ordered Hg0.4Zn0.6S0.4Te0.6 in Cm, neutral vacant S site (next to 4 Hg), 30-atom cell, from the pure elements / MACE-MPA-0 (machine-learned potential) / formation energy: 0.68 eV
InGa2AsSb2 in P3m1, neutral vacant Sb site (next to 4 Ga), 24-atom cell, from the pure elements / PET-MAD-S 1.6 (machine-learned potential) / formation energy: 3.32 eV
KMo2AgC2 in P-6m2, neutral Ag-on-C antisite, 24-atom cell, from the pure elements / DFT (LDA) (remark: doubtful: it includes the strain energy of another functional's geometry) / formation energy: 2.22 eV
ordered Sn0.2Si0.8C in Cm, neutral vacant Si site (site 3 of 4), 30-atom cell, from the pure elements / SevenNet-l3i5 (machine-learned potential) / formation energy: 6.96 eV
α-Si3N4 in P31c, neutral N vacancy (site 4 of 4), 28-atom cell, Si-rich / MACE-MPA-0 (machine-learned potential) / formation energy: 2.62 eV
LaP3O9 in C222_1, neutral vacant O site (site 4 of 5), 26-atom cell, from the pure elements / DFT (LDA) (remark: doubtful: it includes the strain energy of another functional's geometry) / formation energy: 4.76 eV
IrAgSi2 in Pmn2_1, neutral vacant Ir site, 32-atom cell, from the pure elements / DFT-PBEsol / formation energy: 1.80 eV
ZnO in F-43m, neutral O interstitial, 32-atom cell, Zn-rich / PET-OMat-S (machine-learned potential) / formation energy: 4.80 eV
TiTaAl6 in P4/mmm, neutral Al vacancy (next to 8 Al and 4 Ti), 32-atom cell, from the pure elements / LAK (remark: doubtful: it includes the strain energy of another functional's geometry) / formation energy: 2.38 eV
Li4Mg2SiSn in Cmm2, neutral Li vacancy (site 1 of 5), 32-atom cell, from the pure elements / PBE+D3(BJ) (remark: doubtful: it includes the strain energy of another functional's geometry) / formation energy: 0.20 eV
Re3As2S3 in P-62m, neutral As-on-Re antisite defect, 24-atom cell, from the pure elements / DFT-PBEsol / formation energy: 0.10 eV
WNbSi4 in C2/m, neutral W-on-Si antisite (next to 2 Nb, 5 Si and 3 W), 36-atom cell, from the pure elements / DFT-PBEsol (remark: doubtful: it includes the strain energy of another functional's geometry) / formation energy: 2.75 eV